Q: What does DFT-HSE06 give for the C(i)–As(C) center in cubic diamond (C) (charge +2, spin 1/2, about Cs symmetry, nucleus: C with 4 C at 1.48 to 1.58 Å, 2.2 Å from the atom with the most spin, mean of 2 alike)?
A: The isotropic ¹³C hyperfine coupling a is 25.6 MHz, the axial ¹³C hyperfine coupling b (A∥ = a + 2b) is 2.60 MHz, the net spin on the atom (in its Voronoi cell) is 0.020 electrons, the net s spin on the atom (in its PAW sphere) is 0.004 electrons and the net p spin on the atom (in its PAW sphere) is 0.010 electrons.

Q: What does r²SCAN on HSE06 geometries give for the S(C)–N(C) center in 4H-SiC (4H polytype, charge 0, spin 1/2, on the hexagonal site of C and the quasi-cubic site of C, about Cs symmetry, nucleus: C with 4 Si at 1.89 to 1.90 Å, 3.56 Å from the atom with the most spin) (remark: probably depends on the cell's size; in a test radical the isotropic part was over 25% off the all-electron value)?
A: The isotropic ¹³C hyperfine coupling a is 29.1 MHz and the axial ¹³C hyperfine coupling b (A∥ = a + 2b) is 0.13 MHz.